* O at a subsurface interstitial site of the Si/Ti-terminated Ti5Si3(0001) surface, 2.1 O atoms/nm², most stable site up to 2.15 Å deep: rev-vdW-DF2 largest displacement of a host atom 0.11 Å, strain energy of the host lattice 0.13 eV
* α-cristobalite SiO2(101) surface with 4.9 single silanol groups per nm², band of the bend of CH bonded to two C and Hf (mixed with the C-C stretch of CH bonded to two C and Hf; the 3rd highest in wavenumber of 7 such; 3 modes per cell) at the reacting site after the step O-H* + Hf(MeCp)2Me(OMe) → O-Hf(MeCp)Me(OMe)* + MeCpH, 1.6 nm² cell: rev-vdW-DF2 (remark: such values missed their lab check in r2SCAN+rVV10; the product may have lower forms) harmonic wavenumber (intensity-weighted mean) 1045 cm-1